First-principles data

Calculations on Ag₂GaBSe₄ (I4̄, no. 82) with r2SCAN+rVV10 yield a density of 5.88 g/cm³, an energy above competing phases of 24 meV/atom and a cohesive energy of 3.63 eV/atom.
With Boltzmann equation in r2SCAN, we obtain for OsTe₂ (Pnnm, no. 58) a share of the lattice thermal conductivity that is tunnelling between modes at 300 K by the Boltzmann equation in r2SCAN of 0.11 %, a ratio of the best direction's lattice thermal conductivity to the worst's at 300 K by the Boltzmann equation in r2SCAN of 1.59, a lattice thermal conductivity in its worst direction at 300 K by the Boltzmann equation in r2SCAN of 24.49 W/(m K), a mean width of the phonons, as a share of their frequency, in r2SCAN at 300 K of 0.2 % and a mean lattice thermal conductivity in r2SCAN at 300 K of 29.98 W/(m K).